r²SCAN+rVV10 predicts that antifluorite Na₂O(111) on top of hexagonal MgTe(101̄0) has an ideal work of separation of 0.47 J/m², a minimum distance across the interface d_min of 1.88 Å and an interface dipole potential step ΔV of -1.53 eV. r²SCAN+rVV10 predicts that cubic LaSn₃(100) on top of α-CdP₂(100) (remark: this method failed a lab check: work of separation) has an ideal work of separation of 0.98 J/m². r²SCAN+rVV10 predicts that monoclinic CuAl(001) on top of loellingite FeAs₂(101) (remark: this method failed a lab check: work of separation) has an ideal work of separation of 2.24 J/m². r²SCAN+rVV10 gives a Na(110) coating on TaSi₂(0001) an ideal work of separation of 1.09 J/m², a work of adhesion Wad (at most 2γ_metal) of 0.53 J/m², a contact angle θ of 0 degrees and an interfacial distance of 2.58 Å.